Calculated properties

crystal	space group	system	method	density of states within about 0.2 eV of the Fermi level [states/eV per atom]
GePd2Si(100) slab	Pmn21	8.7 Å film	r²SCAN	0.392